Calculated properties

Within hybrid DFT (HSE06), MgSnF4 (C2/c) is found to have a calculated E_g (direct) of 4.58 eV, a calculated E_g (with SOC) of 4.52 eV and a calculated spin-orbit-corrected direct band-gap energy of 4.54 eV.

CuZnZr6 (Pm-3, #200) was studied in DFT (r2SCAN), where its cell volume per atom equals 20.3 Å³/atom.